DFT results

Pt on Si's site in diamond cubic Si (space group Fd-3m) (charge +1, spin 1/2, about C3v symmetry, nucleus: Si with 3 Si at 2.35 to 2.36 Å and 1 Pt at 2.37 Å, with the most spin) was studied in HSE (remark: the isotropic part lacks core polarization), where its principal ²⁹Si hyperfine value (smallest in size) equals -52.2 MHz, its principal ²⁹Si hyperfine value (middle in size) equals -52.2 MHz and its principal ²⁹Si hyperfine value (largest in size) equals -139 MHz. the process e⁻ + LaO(OH) → LaO⁻ + OH (DEA, gas phase) was studied in CCSD(T)//ωB97X-D3(BJ) (remark: not checked against measurements), where its thermochemical threshold energy at 0 K equals 3.63 eV. tetragonal CaSi₂ was studied in r²SCAN, where its lattice constant a equals 4.265 Å and its lattice constant c equals 13.500 Å. When CaSi2 (I41/amd) is measured, a = 4.283, c = 13.52 Å (α-ThSi2 type, high-pressure high-temperature synthesised form, X-ray diffraction). Within harmonic transition-state theory on RPBE//rev-vdW-DF2, scission of surface-bound CHCC into surface-bound CH and C2 on Ni(111) is found to have a log10 of the forward rate constant in s⁻¹ (200 °C) of 0.4, a log10 of the forward rate constant in s⁻¹ (300 °C) of 2.6, a log10 of the forward rate constant in s⁻¹ (400 °C) of 4.2 and a log10 of the backward rate constant in s⁻¹ (300 °C, per site at unit coverages) of 4.7. Within RPBE//rev-vdW-DF2, SiH₃I(ads) → SiH₂I(ads) + H(ads) on Si-terminated tetragonal WSi₂(112) (remark: DFT didn't follow the whole path) is found to have an energy of the transition state relative to the gas-phase reactant of 0.45 eV. Within r²SCAN, the Be_Al–V_Al pair in AlN (net magnetization 1 μB (q = +1), 0 μB (q = 0), metastable geometry for q = 0) (remark: the same atoms are lower as another defect; such values missed their lab check) is found to have an emission width at 0 K (electron capture at charge +1) of 0.51 eV. Within r²SCAN, silicon substituted for molybdenum at the (114)[1-10] symmetrical tilt grain boundary in C11b-structured MoSi₂ (in place of an molybdenum atom 2.1 Å from the boundary plane, one antisite atom per 0.81 nm²) (remark: not checked against measurements) is found to have a segregation energy from a substitutional site in bulk MoSi2 (negative if bound) of -2.26 eV. Within rev-vdW-DF2 on r2SCAN+rVV10 geometries, the reaction Si-O + HF → Si-F + H-O of one molecule with one Si-O bond in OSG network (SiCOH) of composition Si₃₀C₁₀O₅₅H₃₀ with a third as many CH3 groups as silicon atoms (for one 1.64 Å Si–O bond selected for low transition-state energy, attacked Si coordinated by 3 O and 1 C, leaving O by 2 Si, Si–O–Si angle 124°) (remark: barely checked against measurements; the glass is a bond-switching model; probably about 0.2 eV too low, to judge by coupled cluster on molecules) is found to have a transition-state energy (relative to the free gas and the empty glass) of 0.57 eV and an activation barrier (from the molecule's lowest state beside the bond) of 0.94 eV. A Zn atom (neighbours O at 1.96, 2.00 and 2.03 Å; H at 1.66 Å; nearest metal Zn at 3.04 Å; 1.66 Å from the defect) at interstitial H (charge -1; as H on metal; nearest metals Zn at 1.7 Å, Zn at 1.7 Å, Ga at 2.8 Å, Ga at 3.0 Å and Ga at 3.4 Å) in a-InGaZnO (In:Ga:Zn = 1:3:2) was studied in r2SCAN ΔSCF (remark: not checked against measurements; a learned potential made the glass; usually not the lowest form at this charge; without the cell's charged background, about 0.2 eV higher per unit of positive charge), where its core-level Zn 2p binding-energy shift (relative to its element's mean in the defect-free film) equals 0.27 eV. The reaction Ru(PhEt)(Et-chd) → Ru(PhEt)* + Et-chd* (Ru(PhEt)(Et-chd) = (1-ethyl-1,4-cyclohexadiene)(ethylbenzene)ruthenium) at a full inhibitor layer of (dimethylamino)trimethylsilane (bound by SiMe3(NMe2) → SiC5H14N* + ½ H2; 1.9 per nm²), less one molecule per cell, on clean Ru(0001) (A = 1.57 nm², P = 10 Pa) was studied in transition-state theory on r2SCAN+rVV10 (remark: not checked against measurements; from a constrained structure, not a true saddle; the inhibitors move aside, over an unknown barrier; with estimated vibrations), where its Arrhenius activation energy of the reaction from the adsorbed state (250 °C) equals 0.70 eV, its log10 of the prefactor of the reaction from the adsorbed state in s⁻¹ (250 °C) equals 13.1, its log10 of the rate constant of the reaction from the adsorbed state in s⁻¹ (250 °C) equals 6.3, its log10 of the reverse rate constant in s⁻¹ (250 °C) equals 7.9 and its log10 of the forward rate per site in s⁻¹, ignoring the reverse reaction (250 °C) equals 4.1. H_i in a-In-Zn-O (In:Zn = 1:2) (number of atoms: 156, sample index: 3) was studied in r²SCAN (remark: a learned potential made the glass; the activation energy is too high, to judge by measurements), where its long-range migration barrier from the deepest site (charge +1) equals 1.50 eV. Al migration by the vacancy mechanism in W (space group Pm-3n) (on W's site, paired with a vacancy of W) was studied in PBEsol on r2SCAN geometries (remark: the same calculation in r2SCAN missed its lab check on differences between solutes), where its activation energy of diffusion with equilibrium vacancies equals 6.40 eV and its activation energy of diffusion at a fixed vacancy concentration equals 2.65 eV.